Computed values

crystal; space group; case; method; remark; E_f [eV]
NbMoCN; P-6m2; neutral Nb on the Mo site (Nb_Mo), supercell size: 32 atoms, reference: pure elements; r2SCAN+SOC; doubtful: it includes the strain energy of another functional's geometry; -0.91
In5Al3P3As5; Pm; neutral P vacancy (next to 1 Al and 3 In), 32-atom cell, from the pure elements; DFT-PBEsol; -; 2.34
CuSeO4 (cupric selenate); C2/c; neutral interstitial He (He_i), supercell size: 36 atoms, reference: pure elements; DFT (LDA); doubtful: it includes the strain energy of another functional's geometry; 0.11
Sr2AgAuO4; C2/m; neutral interstitial F (F_i), supercell size: 24 atoms, reference: pure elements; DFT-r2SCAN; -; -1.37
TaFe4Al3; P4/mmm; neutral Al vacancy (next to 5 Al, 8 Fe and 1 Ta), 32-atom cell, from the pure elements; BEEF-vdW; doubtful: it includes the strain energy of another functional's geometry; 3.38
Ag6Cu; I4/mmm; neutral interstitial N (N_i), Cu-rich case, periodic cell with 35 atoms; DFT-r2SCAN; -; 2.31
K3NiO2; P41212; neutral O vacancy (V_O), supercell size: 24 atoms, reference: pure elements; r2SCAN+rVV10; doubtful: it includes the strain energy of another functional's geometry; 5.01
Sr3TaTi2O9; P-3m1; neutral Sr vacancy (V_Sr) (site 1 of 2), supercell size: 30 atoms, reference: pure elements; SevenNet-0 (machine-learned potential); -; 3.17
Cd4Zn4SSe7; P3m1; neutral Se vacancy (V_Se) (site 7 of 7), supercell size: 48 atoms, reference: pure elements; DFT-r2SCAN; -; 3.76
X2-Sc2SiO5; C2/c; neutral He interstitial, 32-atom cell, from the pure elements; DFT-PBEsol; -; 0.71
Sn6As2Se3S; P-1; neutral As vacancy (V_As), supercell size: 36 atoms, reference: pure elements; PET-OMAD-S (machine-learned potential); -; 0.75
Sn3Ge2Si3; P3m1; neutral Ge vacancy (V_Ge) (next to 4 Si), supercell size: 32 atoms, reference: pure elements; SevenNet-l3i5 (machine-learned potential); doubtful: the cell's symmetry or starting geometry may have kept it from a lower structure; 1.32
half-Heusler HoPtSb; -; neutral Sb vacancy (V_Sb), supercell size: 24 atoms, reference: pure elements; DFT-HSE06; doubtful: it includes the strain energy of another functional's geometry; -7.75
WMo2S6; Cm; neutral S on the Mo site (S_Mo), supercell size: 36 atoms, reference: pure elements; rev-vdW-DF2; doubtful: it includes the strain energy of another functional's geometry; 5.95
Pd4GeSe8; R-3m; neutral H interstitial, 26-atom cell, from the pure elements; DFT-r2SCAN; -; 0.36
Nb14WZn; P4/mmm; neutral W-on-Nb antisite (site 1 of 5), 32-atom cell, from the pure elements; BEEF-vdW; doubtful: it includes the strain energy of another functional's geometry; -0.04
Ba4SeTe3; Cmmm; neutral Ba vacancy (V_Ba) (next to 2 Se and 4 Te), supercell size: 32 atoms, reference: pure elements; vdW-DF2; doubtful: it includes the strain energy of another functional's geometry; 6.05
Mg2Hg5Te7; Cm; neutral Te vacancy (V_Te) (site 1 of 7), supercell size: 42 atoms, reference: pure elements; DFT-r2SCAN; -; 2.49
Ti5Al2CN2; R-3m; neutral Ti vacancy (next to 3 N), 40-atom cell, from the pure elements; DFT-r2SCAN; -; 3.41
Sc4Al3N7; C2/m; neutral Al vacancy (site 2 of 2), 42-atom cell, from the pure elements; DFT (LDA); doubtful: it includes the strain energy of another functional's geometry; 8.24
Fe3Pd5; Cmmm; neutral Pd vacancy (V_Pd) (site 1 of 3), Fe-rich case, periodic cell with 32 atoms; PET-OMat-S (machine-learned potential); -; 1.42
Ca2La3Sn3; P63/mcm; neutral interstitial H (H_i), supercell size: 32 atoms, reference: pure elements; r2SCAN+rVV10; doubtful: it includes the strain energy of another functional's geometry; -1.03
Pt2BiSb; P-6m2; neutral Bi vacancy (V_Bi), supercell size: 32 atoms, reference: pure elements; DFT (LDA); doubtful: it includes the strain energy of another functional's geometry; 2.54
Ca3As2P; P-62m; neutral Ca vacancy (site 2 of 2), 36-atom cell, from the pure elements; DFT-PBEsol; -; 4.00
RhB; P63/mmc; neutral Rh vacancy, 32-atom cell, B-rich; MACE-MPA-0 (machine-learned potential); -; 1.57
Li2AgBiCl6; R3; neutral Cl vacancy (V_Cl) (site 1 of 2), supercell size: 30 atoms, reference: pure elements; r2SCAN+D3(BJ); doubtful: it includes the strain energy of another functional's geometry; 3.18
Ag2AuSn; P4/mmm; neutral Sn on the Au site (Sn_Au), supercell size: 32 atoms, reference: pure elements; DFT-r2SCAN; -; 0.79
Lu2Ti2O7 (lutetium dititanate); C2/m; neutral O vacancy (V_O) (3-fold site), supercell size: 33 atoms, reference: pure elements; SevenNet-l3i5+D3(BJ) (machine-learned potential); -; 6.47
Fe10GaAl5; C2; neutral Fe on the Al site (Fe_Al) (next to 10 Fe), supercell size: 32 atoms, reference: pure elements; DFT-HSE06; doubtful: it includes the strain energy of another functional's geometry; -0.57
Ti7Al; Fm-3m; neutral Ti vacancy (V_Ti) (next to 2 Al and 10 Ti), Ti-rich case, periodic cell with 32 atoms; DFT-PBEsol; -; 2.12
Ni6ZnAl8; R-3; neutral O interstitial, 60-atom cell, from the pure elements; r2SCAN+rVV10; -; -1.99
SrCaBi6; P4/mmm; neutral Ca vacancy, 32-atom cell, from the pure elements; DFT-PBEsol; doubtful; 2.00